Relaxed structures from a DFT study of C on Ga's site at the As core of the perfect 60° dislocation in GaAs (F-43m)

They can include metastable forms and reference structures, such as a clean host or a free molecule. Learned potentials proposed many of the starting structures, and made any amorphous part.

The defect in the dipole's cell (As288CGa287, charge +1, net moment 0.1 μB), relaxed in r2SCAN:
576
Lattice="18.9511 -19.7375 -0.8986 22.6495 19.7375 0.508 0 0 16.0337" pbc="T T T"
As 24.832 -0.443 -0.229
As 23.02 -3.716 0.011
Ga 18.342 -2.875 -0.002
Ga 25.329 -2.884 0.013
Ga 23.186 -6.181 0.141
As 16.097 -3.735 0.082
As 20.602 -16.862 0.209
Ga 22.977 -16.039 0.202
As 23.191 -13.571 0.234
Ga 25.567 -12.785 0.248
As 25.612 -10.294 0.23
Ga 20.931 -9.455 0.222
As 20.876 -6.993 0.162
As 27.967 -6.96 0.207
Ga 16.269 -6.181 0.222
As 30.336 -3.455 0.189
Ga 16.109 -16.032 0.267
As 16.274 -13.576 0.328
Ga 18.579 -12.738 0.265
As 18.624 -10.28 0.267
Ga 27.967 -9.489 0.273
Ga 30.3 -6.015 0.274
Ga 14.07 -9.464 0.388
As 14.01 -7.038 0.393
Ga 11.638 -2.973 0.399
As 11.087 -0.606 0.407
As 11.788 -10.279 0.514
Ga 32.869 -2.749 0.495
Ga 9.48 -6.351 0.62
As 7.169 -7.041 0.725
As 9.474 -3.969 0.746
As 40.402 -0.435 0.664
As 33.492 -0.325 0.743
Ga 35.9 0.443 0.695
As 36.449 2.868 0.839
Ga 5.144 -2.873 0.873
Ga 1.168 0.44 1.046
Ga 7.984 0.387 1.046
Ga 32.138 3.972 1.011
Ga 34.447 7.052 0.963
As 5.626 -0.467 1.064
As 8.768 2.679 1.093
As 29.902 3.113 1.148
As 32.136 6.361 1.064
Ga 27.573 7.081 1.243
Ga 29.823 10.29 1.165
C 12.15 3.789 1.329
As 11.527 5.717 1.275
Ga 13.751 6.914 1.34
As 13.678 9.43 1.279
As 27.532 9.501 1.259
Ga 25.331 13.586 1.34
Ga 25.459 3.742 1.415
As 18.439 6.162 1.413
As 25.327 6.188 1.356
Ga 20.742 6.989 1.407
As 20.685 9.448 1.378
Ga 16.021 10.268 1.352
Ga 22.987 10.284 1.352
As 23.029 12.738 1.381
As 16.067 12.755 1.356
Ga 18.426 13.556 1.397
As 25.484 16.033 1.419
As 14.5 -0.539 1.539
As 16.32 2.855 1.478
As 23.225 2.856 1.508
Ga 18.616 3.698 1.502
As 18.612 16.021 1.459
Ga 20.984 16.864 1.465
Ga 16.725 0.408 1.675
Ga 23.634 0.415 1.733
As 21.375 -0.442 1.752
As 28.279 -0.368 1.771
As 19.524 -3.715 2.022
Ga 21.804 -2.885 1.985
As 26.61 -3.678 2.062
Ga 14.942 -2.936 2.081
Ga 28.951 -2.785 2.121
Ga 30.267 0.904 2.066
Ga 19.512 -16.021 2.224
Ga 22.043 -12.741 2.236
As 22.095 -10.274 2.228
Ga 24.429 -9.468 2.221
As 17.422 -7.003 2.228
As 24.393 -6.99 2.16
Ga 19.704 -6.171 2.158
Ga 26.725 -6.163 2.183
As 17.178 -16.881 2.261
As 19.708 -13.563 2.263
Ga 15.182 -12.721 2.346
As 29.148 -10.424 2.262
Ga 17.486 -9.452 2.276
As 31.476 -6.914 2.307
As 15.2 -10.284 2.376
Ga 12.869 -6.234 2.413
As 12.739 -3.814 2.39
Ga 10.645 -9.506 2.54
Ga 33.851 -6.135 2.455
As 34.007 -3.648 2.506
As 10.618 -7.106 2.599
Ga 36.441 -2.867 2.57
As 36.954 -0.433 2.689
Ga 39.332 0.421 2.678
Ga 6.081 -6.198 2.753
Ga 8.46 -3.062 2.786
Ga 32.565 0.727 2.791
As 6.161 -3.77 2.851
Ga 35.456 3.793 2.863
As 35.541 6.216 2.946
As 2.232 -0.418 3.049
As 12.674 2.905 3.046
As 33.168 3.084 2.985
Ga 7.579 3.538 3.028
As 9.015 -0.689 3.052
Ga 4.601 0.428 3.074
As 5.131 2.848 3.111
As 7.765 6.043 3.138
Ga 31.004 7.124 3.091
As 30.972 9.525 3.148
Ga 28.765 3.91 3.17
As 28.726 6.317 3.231
Ga 10.176 6.732 3.227
Ga 13.093 0.286 3.29
As 24.125 9.459 3.35
Ga 12.491 10.288 3.256
Ga 26.405 10.312 3.28
As 26.433 12.747 3.328
As 26.606 2.91 3.427
Ga 15.06 3.668 3.426
As 14.944 6.141 3.377
As 21.903 6.16 3.418
Ga 17.262 6.983 3.412
Ga 24.18 7.01 3.365
As 17.202 9.454 3.367
Ga 19.528 10.271 3.383
As 19.577 12.734 3.4
Ga 21.904 13.567 3.395
Ga 24.418 16.888 3.44
As 19.795 2.859 3.535
Ga 22.067 3.704 3.502
As 22.087 16.024 3.461
As 17.915 -0.44 3.729
Ga 20.179 0.409 3.72
Ga 27.052 0.491 3.724
As 24.832 -0.443 3.781
As 23.02 -3.715 4.02
Ga 18.346 -2.876 4.004
Ga 25.329 -2.884 4.021
Ga 23.187 -6.181 4.148
As 16.105 -3.745 4.103
As 20.611 -16.86 4.225
Ga 22.988 -16.032 4.216
As 23.195 -13.567 4.239
Ga 25.574 -12.793 4.237
As 25.615 -10.3 4.23
Ga 20.933 -9.455 4.23
As 20.877 -6.993 4.172
As 27.969 -6.967 4.203
Ga 16.273 -6.187 4.235
As 30.335 -3.454 4.196
Ga 16.109 -16.031 4.278
As 16.274 -13.575 4.337
Ga 18.58 -12.736 4.274
As 18.625 -10.279 4.277
Ga 27.973 -9.504 4.254
Ga 30.3 -6.014 4.278
Ga 14.071 -9.465 4.394
As 14.012 -7.039 4.396
Ga 11.649 -2.947 4.412
As 11.114 -0.552 4.35
As 11.789 -10.279 4.521
Ga 32.87 -2.748 4.503
Ga 9.487 -6.334 4.628
As 7.176 -7.032 4.734
As 9.481 -3.947 4.749
As 40.404 -0.435 4.676
Ga 35.9 0.444 4.704
As 33.492 -0.324 4.751
As 36.449 2.869 4.849
Ga 5.166 -2.854 4.879
Ga 32.137 3.972 5.019
Ga 34.448 7.052 4.97
As 5.691 -0.439 5.072
Ga 8.119 0.332 5.058
Ga 1.17 0.441 5.061
As 8.777 2.753 5.089
As 32.136 6.361 5.072
As 29.902 3.112 5.156
Ga 11.297 3.491 5.158
Ga 29.827 10.296 5.174
As 11.339 6.008 5.287
Ga 13.682 6.926 5.343
Ga 27.575 7.084 5.252
As 13.669 9.441 5.287
As 27.535 9.505 5.268
Ga 25.336 13.592 5.348
Ga 25.46 3.742 5.427
As 18.433 6.153 5.43
As 25.329 6.189 5.366
Ga 20.736 6.984 5.42
As 20.683 9.445 5.388
Ga 16.013 10.271 5.361
Ga 22.985 10.284 5.361
As 23.032 12.74 5.389
As 16.066 12.757 5.365
Ga 18.425 13.556 5.407
As 25.5 16.043 5.427
As 14.42 -0.512 5.502
As 16.268 2.834 5.482
As 23.227 2.855 5.522
Ga 18.574 3.687 5.506
As 18.614 16.021 5.469
Ga 20.985 16.864 5.476
Ga 16.664 0.382 5.675
Ga 23.634 0.413 5.744
As 21.374 -0.443 5.765
As 28.278 -0.368 5.78
As 19.522 -3.713 6.035
Ga 21.803 -2.886 5.996
As 26.611 -3.68 6.067
Ga 14.927 -2.895 6.074
Ga 28.952 -2.785 6.128
Ga 30.266 0.904 6.074
Ga 19.516 -16.018 6.235
Ga 22.047 -12.737 6.243
As 22.098 -10.271 6.236
Ga 24.434 -9.468 6.227
As 17.423 -7.004 6.241
As 24.395 -6.991 6.167
Ga 19.705 -6.169 6.168
Ga 26.727 -6.166 6.185
As 17.181 -16.879 6.272
As 19.71 -13.559 6.272
As 29.127 -10.332 6.305
Ga 17.487 -9.451 6.287
As 31.479 -6.898 6.317
Ga 15.182 -12.719 6.354
As 15.201 -10.282 6.383
Ga 12.871 -6.236 6.414
As 12.741 -3.817 6.396
Ga 10.645 -9.505 6.546
Ga 33.854 -6.128 6.464
As 34.01 -3.642 6.515
As 10.618 -7.105 6.604
Ga 36.443 -2.864 6.579
As 36.955 -0.431 6.698
Ga 39.333 0.423 6.688
Ga 6.079 -6.2 6.761
Ga 8.457 -3.079 6.798
Ga 32.564 0.728 6.799
As 6.157 -3.771 6.861
Ga 35.454 3.795 6.87
As 33.166 3.085 6.992
As 35.541 6.217 6.954
As 9.038 -0.714 7.095
As 2.257 -0.413 7.053
Ga 4.638 0.435 7.077
As 5.194 2.861 7.106
Ga 7.653 3.612 7.122
Ga 31.005 7.123 7.099
As 12.655 2.707 7.247
Ga 28.767 3.908 7.178
As 7.762 6.103 7.166
As 28.727 6.315 7.239
As 30.973 9.525 7.156
Ga 10.136 6.884 7.259
Ga 12.495 10.31 7.27
Ga 26.403 10.311 7.287
As 26.431 12.746 7.336
Ga 13.143 0.242 7.411
As 26.607 2.908 7.436
Ga 14.978 3.632 7.428
As 14.892 6.119 7.372
As 21.9 6.157 7.428
Ga 17.22 6.965 7.413
Ga 24.177 7.008 7.374
As 17.189 9.442 7.373
As 24.123 9.457 7.358
Ga 19.518 10.263 7.391
As 19.575 12.729 7.408
Ga 21.903 13.566 7.402
Ga 24.428 16.891 7.446
As 19.773 2.857 7.539
Ga 22.051 3.7 7.507
As 22.093 16.024 7.468
As 17.893 -0.44 7.73
Ga 20.16 0.409 7.724
Ga 27.051 0.489 7.734
As 24.833 -0.447 7.791
As 23.02 -3.717 8.031
Ga 18.334 -2.874 8.014
Ga 25.331 -2.89 8.031
As 16.09 -3.733 8.101
As 20.633 -16.858 8.225
Ga 23.021 -16.031 8.217
As 25.612 -10.285 8.247
Ga 20.934 -9.452 8.239
As 20.877 -6.99 8.182
As 27.963 -6.934 8.224
Ga 16.267 -6.176 8.241
Ga 23.189 -6.182 8.158
As 30.337 -3.447 8.206
Ga 16.103 -16.027 8.283
As 16.275 -13.572 8.344
As 23.19 -13.563 8.251
Ga 25.556 -12.776 8.265
Ga 18.581 -12.731 8.283
As 18.625 -10.273 8.289
Ga 27.957 -9.45 8.288
Ga 30.303 -6.004 8.29
Ga 14.07 -9.464 8.4
As 14.009 -7.039 8.402
Ga 11.639 -2.997 8.429
As 11.132 -0.623 8.39
As 11.788 -10.279 8.528
Ga 32.87 -2.745 8.512
Ga 9.477 -6.356 8.636
As 7.166 -7.043 8.742
As 40.413 -0.434 8.68
Ga 35.897 0.446 8.711
As 9.467 -3.974 8.761
As 33.49 -0.322 8.759
Ga 5.167 -2.854 8.891
As 36.445 2.871 8.856
Ga 32.138 3.972 9.028
Ga 34.447 7.052 8.978
As 5.697 -0.438 9.086
Ga 8.122 0.332 9.082
Ga 1.185 0.443 9.062
As 8.81 2.742 9.148
As 32.136 6.361 9.08
As 29.904 3.111 9.165
Ga 29.822 10.287 9.182
Ga 11.347 3.434 9.277
As 11.326 5.988 9.27
Ga 13.659 6.92 9.348
Ga 27.574 7.079 9.26
As 13.666 9.439 9.295
As 27.531 9.499 9.275
Ga 25.456 3.739 9.432
As 18.418 6.151 9.428
As 25.328 6.185 9.372
Ga 20.724 6.981 9.423
As 20.679 9.443 9.395
Ga 16.01 10.269 9.368
Ga 22.982 10.282 9.368
As 23.031 12.739 9.397
As 16.066 12.756 9.372
Ga 18.426 13.556 9.414
Ga 25.335 13.592 9.356
As 25.501 16.043 9.436
As 16.24 2.838 9.486
As 23.221 2.853 9.524
Ga 18.551 3.685 9.514
As 18.617 16.021 9.475
Ga 20.99 16.865 9.482
As 14.428 -0.52 9.571
Ga 16.666 0.391 9.687
Ga 23.626 0.411 9.75
As 21.364 -0.443 9.769
As 28.279 -0.369 9.789
As 19.515 -3.711 10.043
Ga 21.797 -2.885 10.004
As 26.612 -3.678 10.085
Ga 14.924 -2.903 10.088
Ga 28.952 -2.785 10.14
Ga 30.267 0.903 10.085
Ga 19.511 -16.019 10.228
As 22.097 -10.27 10.247
Ga 24.433 -9.467 10.245
As 24.395 -6.99 10.181
Ga 19.7 -6.167 10.177
Ga 26.726 -6.163 10.212
As 17.178 -16.879 10.271
As 19.709 -13.56 10.279
Ga 22.044 -12.735 10.258
As 29.127 -10.332 10.311
Ga 17.483 -9.442 10.297
As 17.414 -6.99 10.253
As 31.479 -6.898 10.327
Ga 15.181 -12.717 10.361
As 15.199 -10.281 10.392
Ga 12.869 -6.25 10.426
As 12.743 -3.838 10.411
Ga 33.854 -6.127 10.471
As 34.01 -3.642 10.523
Ga 10.644 -9.512 10.555
As 10.615 -7.114 10.614
Ga 36.443 -2.864 10.584
As 36.954 -0.431 10.703
Ga 39.332 0.423 10.689
Ga 6.077 -6.203 10.769
Ga 8.455 -3.086 10.808
Ga 32.564 0.728 10.81
As 6.154 -3.774 10.873
Ga 35.454 3.795 10.879
As 33.166 3.085 11.002
As 35.541 6.219 10.962
As 9.034 -0.72 11.111
As 2.257 -0.414 11.06
Ga 4.637 0.434 11.092
As 5.191 2.861 11.122
Ga 31.004 7.12 11.107
Ga 7.65 3.611 11.16
Ga 28.766 3.907 11.185
As 7.761 6.102 11.178
As 28.726 6.314 11.247
Ga 10.136 6.882 11.239
As 30.971 9.521 11.164
Ga 12.495 10.31 11.277
Ga 26.402 10.309 11.295
As 26.429 12.744 11.344
As 12.653 2.713 11.41
As 26.606 2.908 11.442
As 14.893 6.121 11.373
As 21.9 6.157 11.428
Ga 17.221 6.967 11.417
Ga 24.177 7.007 11.378
As 17.19 9.443 11.38
As 24.122 9.456 11.364
Ga 19.519 10.264 11.398
As 19.575 12.73 11.415
Ga 21.903 13.566 11.41
Ga 13.142 0.254 11.476
As 19.772 2.858 11.54
Ga 14.981 3.637 11.458
Ga 22.05 3.7 11.511
As 22.093 16.024 11.476
Ga 24.428 16.891 11.455
As 17.892 -0.436 11.741
Ga 20.16 0.411 11.734
Ga 27.051 0.49 11.74
As 24.831 -0.444 11.796
As 23.019 -3.715 12.037
Ga 18.331 -2.87 12.024
Ga 25.328 -2.884 12.041
As 16.08 -3.71 12.128
As 20.603 -16.861 12.222
Ga 22.975 -16.031 12.212
Ga 20.931 -9.454 12.249
As 20.876 -6.992 12.188
As 27.969 -6.965 12.245
Ga 23.186 -6.18 12.168
As 30.336 -3.454 12.217
Ga 16.108 -16.029 12.289
As 23.191 -13.566 12.261
Ga 25.569 -12.789 12.289
Ga 18.579 -12.735 12.29
As 18.623 -10.277 12.293
As 25.613 -10.298 12.263
Ga 27.97 -9.5 12.32
Ga 16.259 -6.161 12.258
Ga 30.301 -6.015 12.304
As 16.273 -13.574 12.353
Ga 14.072 -9.466 12.412
As 14.009 -7.042 12.416
Ga 11.634 -3.003 12.433
As 11.121 -0.633 12.412
As 11.789 -10.279 12.538
Ga 32.87 -2.748 12.521
Ga 9.476 -6.36 12.645
As 7.165 -7.047 12.75
As 40.402 -0.435 12.684
Ga 35.9 0.444 12.719
As 9.465 -3.98 12.77
As 33.493 -0.325 12.768
Ga 5.165 -2.854 12.902
As 36.449 2.869 12.864
Ga 32.137 3.972 13.037
Ga 34.448 7.052 12.988
As 5.692 -0.441 13.099
Ga 8.124 0.332 13.101
Ga 1.168 0.44 13.062
As 32.136 6.361 13.089
As 8.769 2.751 13.203
As 29.902 3.112 13.173
Ga 29.821 10.285 13.189
As 11.342 6.004 13.257
Ga 27.572 7.079 13.268
As 13.67 9.441 13.303
As 27.53 9.498 13.283
Ga 11.295 3.487 13.403
Ga 25.458 3.741 13.438
As 18.434 6.158 13.429
As 25.326 6.186 13.379
Ga 13.685 6.927 13.357
Ga 20.738 6.986 13.427
As 20.683 9.446 13.402
Ga 16.014 10.272 13.375
Ga 22.986 10.284 13.376
As 23.032 12.74 13.405
As 16.066 12.758 13.38
Ga 18.425 13.557 13.421
Ga 25.335 13.591 13.365
As 25.498 16.042 13.445
As 16.269 2.846 13.494
As 23.224 2.855 13.529
Ga 18.576 3.694 13.523
As 18.613 16.021 13.482
Ga 20.985 16.864 13.488
As 14.406 -0.447 13.636
Ga 16.676 0.4 13.703
As 21.373 -0.443 13.773
As 28.279 -0.368 13.796
Ga 23.632 0.414 13.757
As 19.519 -3.712 14.048
Ga 21.8 -2.886 14.01
As 26.61 -3.678 14.089
Ga 14.909 -2.863 14.117
Ga 28.951 -2.785 14.147
Ga 30.267 0.903 14.09
Ga 19.511 -16.021 14.241
As 24.393 -6.99 14.187
Ga 19.702 -6.168 14.184
Ga 26.724 -6.163 14.215
As 17.178 -16.881 14.282
As 19.707 -13.563 14.287
Ga 22.042 -12.741 14.266
As 22.095 -10.274 14.254
Ga 17.484 -9.45 14.301
Ga 24.428 -9.467 14.252
As 17.419 -7.001 14.253
As 31.476 -6.915 14.337
Ga 15.181 -12.72 14.372
As 29.144 -10.423 14.355
As 15.199 -10.283 14.403
Ga 12.872 -6.244 14.437
As 12.741 -3.829 14.42
Ga 33.851 -6.136 14.481
As 34.007 -3.648 14.532
Ga 10.645 -9.509 14.565
As 10.617 -7.11 14.623
Ga 36.441 -2.867 14.594
As 36.954 -0.433 14.712
Ga 39.332 0.421 14.699
Ga 6.077 -6.204 14.777
Ga 8.457 -3.083 14.816
Ga 32.565 0.727 14.817
As 6.156 -3.776 14.881
Ga 35.456 3.793 14.888
As 33.167 3.084 15.011
As 35.54 6.217 14.971
As 8.994 -0.715 15.147
As 2.228 -0.42 15.063
Ga 4.594 0.426 15.087
As 5.107 2.848 15.108
Ga 31.003 7.122 15.116
Ga 7.539 3.536 15.229
Ga 28.765 3.908 15.195
As 7.752 6.042 15.199
As 30.972 9.523 15.172
As 28.725 6.315 15.255
Ga 10.161 6.733 15.269
Ga 12.49 10.286 15.292
Ga 26.403 10.31 15.303
As 14.947 6.147 15.375
As 21.902 6.16 15.439
Ga 17.263 6.989 15.421
Ga 24.179 7.009 15.388
As 17.203 9.457 15.387
As 24.123 9.458 15.374
Ga 19.529 10.273 15.406
As 19.577 12.735 15.424
As 26.429 12.744 15.353
Ga 21.904 13.568 15.419
As 19.792 2.859 15.546
As 26.605 2.909 15.45
Ga 15.079 3.678 15.482
Ga 22.064 3.704 15.518
As 22.086 16.024 15.484
Ga 24.417 16.887 15.461
Ga 13.135 0.319 15.586
As 17.916 -0.438 15.743
Ga 20.179 0.411 15.739
Ga 27.051 0.491 15.749
As 12.69 2.912 15.656
